{"formula": "CaPtAl", "case": "(100) film, about 7 Å thick", "xc": "HISS+SOC", "work function [eV]": 4.22}
{"formula": "monoclinic SnSi6", "sg": "C2/m, no. 12", "case": "neutral Si self-interstitial (Si_i), cell size N_atoms = 42", "xc": "r²SCAN", "largest shift of a host atom [Å]": 1.380}
{"formula": "CrB-type zirconium monosilicide", "case": "Zn-for-Si substitution (Zn_Si), on 1 of 12 sublattice sites", "xc": "r2SCAN+SOC", "density of states within about 0.4 eV of the Fermi level [states/eV per atom]": 0.327}
{"formula": "Au9CuIn2", "sg": "P4/mmm", "case": "Pt substituting for Au (site 3 of 4), 1 in 18", "xc": "GGA-PBEsol", "remark": "doubtful", "substitution energy [eV]": -0.36}
{"formula": "monoclinic KYSiS4", "sg": "P2_1, no. 4", "case": "Zr-for-Y substitution (Zr_Y), on 1 of 4 sublattice sites", "xc": "PET-OMat-S (machine-learned potential)", "substitution energy [eV]": 1.84}
{"formula": "orthorhombic CsKMgSnS4", "sg": "I222, no. 23", "xc": "MACE-MPA-0 (machine-learned potential)", "energy of formation [eV per atom]": -1.01}
{"formula": "monoclinic Y2NiF8", "sg": "C2/m, no. 12", "case": "neutral F vacancy defect (Vac_F) (next to 1 Ni and 1 Y), cell size N_atoms = 33", "xc": "r2SCAN+rVV10", "remark": "doubtful", "calculated widest gap near the Fermi level [eV]": 0.820}
{"formula": "Sn2GeSi2", "sg": "P-1", "case": "In substituting for Ge, 1 in 6", "xc": "HSE06", "remark": "doubtful: it includes the strain energy of another functional's geometry", "substitution energy [eV]": 0.52}
{"formula": "monoclinic TiCu9", "sg": "C2/m, no. 12", "xc": "r²SCAN", "mean distance from Cu to its 12 nearest neighbours [Å]": 2.564}
{"formula": "trirutile-type nickel tantalate", "case": "Zn-for-Ta substitution (Zn_Ta), on 1 of 8 sublattice sites", "xc": "GGA-PBEsol", "substitution energy [eV]": 7.52}
{"formula": "tetragonal Hg2STe(110) slab", "sg": "I-42d, no. 122", "case": "8.8 Å thick film", "xc": "N12-SX", "remark": "doubtful: it includes the strain energy of another functional's geometry", "surface energy [J/m²]": 0.08}
{"formula": "Rh2CuGe", "sg": "Fm-3m", "case": "Fe substituting for Rh, 1 in 16", "xc": "r²SCAN", "spin polarisation near the Fermi level [%]": -19.60, "net spin moment of the cell [μB]": 3.055, "largest spin moment on one atom [μB]": 3.039}